Calculated properties

* Cu2NiSr in R3m: DFT-r2SCAN elastic constant (C11) 164 GPa, elastic constant (C12) 59.2 GPa, elastic constant (C13) 22.5 GPa, elastic constant (C33) 107 GPa, elastic constant (C44) 12.3 GPa, elastic constant (C14) 4.9 GPa